[r2SCAN] La₃Fe₂Sn₇ (Cmmm), Sn-119 Moessbauer spectrometry: average isomer shift relative to CaSnO₃ or SnO₂ = 2.09 mm/s
[r2SCAN+rVV10] Sn₂SeS₃ (Pmn2₁), Sn-119 Moessbauer spectrometry: average isomer shift relative to CaSnO₃ or SnO₂ = 1.16 mm/s
[r2SCAN] IrPt₃Sn₄ (P2/m), Sn-119 Moessbauer spectrometry: average isomer shift relative to CaSnO₃ or SnO₂ = 1.70 mm/s
[r2SCAN] Y₂Ir₄ZnSn₃ (P4̄m2), Sn-119 Moessbauer spectrometry: average isomer shift relative to CaSnO₃ or SnO₂ = 1.44 mm/s
[r2SCAN] CoPd₁₂Sn₃ (P4/mmm), Sn-119 Moessbauer spectrometry: average isomer shift relative to CaSnO₃ or SnO₂ = 1.68 mm/s
[r2SCAN] SrMg3Sn2 (C2/m), 119Sn Mössbauer spectrum: average isomer shift relative to CaSnO₃ or SnO₂ = 1.91 mm/s
[r2SCAN] Sr₂Pd₃Sn₄Ge (P4̄m2), Sn-119 Moessbauer spectrometry: average isomer shift relative to CaSnO₃ or SnO₂ = 1.93 mm/s
[r2SCAN] Ir4Sn3Ge (Pm), 119Sn Mössbauer spectrum: average isomer shift relative to CaSnO₃ or SnO₂ = 1.56 mm/s
[r2SCAN] Sr2Pt4Sn3Bi (P-4m2), 119Sn Mössbauer spectrum: average isomer shift relative to CaSnO₃ or SnO₂ = 1.76 mm/s
[r2SCAN] LaNpSn₆ (P4/mmm), Sn-119 Moessbauer spectrometry: average isomer shift relative to CaSnO₃ or SnO₂ = 2.44 mm/s
[r2SCAN] La₃GaSn₂ (Pnma), Sn-119 Moessbauer spectrometry: average isomer shift relative to CaSnO₃ or SnO₂ = 1.90 mm/s
[r2SCAN] Fe3InSn5 (P6/mmm), 119Sn Mössbauer spectrum: average isomer shift relative to CaSnO₃ or SnO₂ = 2.25 mm/s
[r2SCAN+rVV10] Ba₃Sn₂P₄ (P2₁/c), Sn-119 Moessbauer spectrometry: average isomer shift relative to CaSnO₃ or SnO₂ = 1.75 mm/s
[r2SCAN] Mg₄ZnSn₃ (P4/mmm), Sn-119 Moessbauer spectrometry: average isomer shift relative to CaSnO₃ or SnO₂ = 2.46 mm/s
[r2SCAN] HfCo₂Sn₂ (Pmmn), Sn-119 Moessbauer spectrometry: average isomer shift relative to CaSnO₃ or SnO₂ = 1.54 mm/s
[r2SCAN] Y₂PtSn₄ (Amm2), Sn-119 Moessbauer spectrometry: average isomer shift relative to CaSnO₃ or SnO₂ = 1.94 mm/s
[r2SCAN] Mg₃ZnSn₃ (Cmmm), Sn-119 Moessbauer spectrometry: average isomer shift relative to CaSnO₃ or SnO₂ = 2.36 mm/s
[r2SCAN] Ni₁₀SnP₃ (P3̄m1), Sn-119 Moessbauer spectrometry: average isomer shift relative to CaSnO₃ or SnO₂ = 1.44 mm/s
[r2SCAN+rVV10] Sn₃As₄ (C2/m), Sn-119 Moessbauer spectrometry: average isomer shift relative to CaSnO₃ or SnO₂ = 2.35 mm/s
[r2SCAN] SrPd6Sn4 (P-6m2), 119Sn Mössbauer spectrum: average isomer shift relative to CaSnO₃ or SnO₂ = 1.78 mm/s
[r2SCAN] RhIr2Sn4 (R-3m), 119Sn Mössbauer spectrum: average isomer shift relative to CaSnO₃ or SnO₂ = 1.71 mm/s
[r2SCAN] ScCo₂Sn₂ (Pmmn), Sn-119 Moessbauer spectrometry: average isomer shift relative to CaSnO₃ or SnO₂ = 1.63 mm/s
[r2SCAN] Sn₂B₂O₅ (P1), Sn-119 Moessbauer spectrometry: average isomer shift relative to CaSnO₃ or SnO₂ = 3.36 mm/s
[r2SCAN] YAl2Sn2 (Cmcm), 119Sn Mössbauer spectrum: average isomer shift relative to CaSnO₃ or SnO₂ = 2.25 mm/s
[r2SCAN+rVV10] SnS (P4/m), 119Sn Mössbauer spectrum: average isomer shift relative to CaSnO₃ or SnO₂ = 3.18 mm/s
[r2SCAN] Li₄Fe₃Sn₂V₃O₁₆ (P1), Sn-119 Moessbauer spectrometry: average isomer shift relative to CaSnO₃ or SnO₂ = 0.23 mm/s
[r2SCAN] SrPd₄Sn₆ (I4̄2m), Sn-119 Moessbauer spectrometry: average isomer shift relative to CaSnO₃ or SnO₂ = 2.13 mm/s
[r2SCAN] Y₃FeSn₃ (C2/m), Sn-119 Moessbauer spectrometry: average isomer shift relative to CaSnO₃ or SnO₂ = 1.80 mm/s
[r2SCAN] BaNi₂Sn₂ (P4/nmm), Sn-119 Moessbauer spectrometry: average isomer shift relative to CaSnO₃ or SnO₂ = 1.89 mm/s
[r2SCAN] Sr₃CaAu₆Sn₄ (R3̄m), Sn-119 Moessbauer spectrometry: average isomer shift relative to CaSnO₃ or SnO₂ = 2.06 mm/s
[r2SCAN] La₂Rh₃PtSn₄ (P4̄m2), Sn-119 Moessbauer spectrometry: average isomer shift relative to CaSnO₃ or SnO₂ = 1.65 mm/s
[r2SCAN] SrCaSn (P2₁/m), Sn-119 Moessbauer spectrometry: average isomer shift relative to CaSnO₃ or SnO₂ = 1.79 mm/s